Computed values

surface reaction SiHI3_ads → SiHI2_ads + I_ads on CoSi2(110), Co/Si termination | RPBE//rev-vdW-DF2 (remark: an earlier saddle may be higher; it probably has a faster way to split; no saddle, and the path may rise further) | energy of the proposed path's top relative to the gas-phase reactant: 0.48 eV